Simulation summary

Task: estimate the rev-vdW-DF2 on r2SCAN+rVV10 geometries result for one CO molecule on free-standing graphene with a ten-atom hole (two fused rings) whose 8 rim atoms each carry one H (remark: r2SCAN+rVV10 missed its lab check on the few such cases measured; partly strain, at r2SCAN+rVV10's lattice constant).
Answer: energy of the penetration transition state with respect to the free gas 0.173 eV and translocation barrier measured from the physisorption minimum 0.30 eV